Simulation summary

- tetragonal HfCoNiSi2 [I-4m2], -1.5% biaxial strain in the (100) plane: PET-OMat-S (machine-learned potential) strain energy 5.383 meV atom⁻¹, average of the two in-plane principal stresses (tension taken as positive) -4.274 GPa
- cubic CdSe (cadmium(II) selenide) [Fm-3m], +3.6% uniaxial strain along [111]: PET-OMat-S (machine-learned potential) strain energy 6.958 meV atom⁻¹, uniaxial stress (+ tensile, − compressive) 2.643 GPa
- monoclinic LaScTa2O8 [Cm], +1.5% biaxial strain in the (001) plane: MACE-MPA-0+D3(BJ) (machine-learned potential) strain energy 4.467 meV atom⁻¹, average of the two in-plane principal stresses (tension taken as positive) 3.482 GPa
- orthorhombic ZrWO5 [Pmn21], +3.6% biaxial strain in the (010) plane: DFT-PBEsol (remark: doubtful: the cell's symmetry or starting geometry may have kept it from a lower structure) strain energy 37.19 meV atom⁻¹, average of the two in-plane principal stresses (tension taken as positive) 8.913 GPa
- cubic ordered Sc0.25In0.75N [Pm-3m], -1.2% uniaxial strain along [111]: PET-MAD-S 1.6 (machine-learned potential) strain energy 1.831 meV atom⁻¹, uniaxial stress (+ tensile, − compressive) -3.933 GPa
- trigonal TiCoNiSi6 [P3m1], +4.5% shear strain between [0001] and [11-20]: PET-OMat-S (machine-learned potential) strain energy 7.793 meV atom⁻¹, shear stress 3.930 GPa
- VMo3C2 [Pc], +2% biaxial strain in the (001) plane, other dimensions held: DFT-PBEsol (remark: doubtful) strain energy 19.20 meV atom⁻¹
- tetragonal Ba2HfRuO6 [P4/mmm], +1.6% biaxial strain in the (001) plane, other dimensions held: SevenNet-0 (machine-learned potential) (remark: not the ground state) strain energy 7.748 meV atom⁻¹, average of the two in-plane principal stresses (tension taken as positive) 5.276 GPa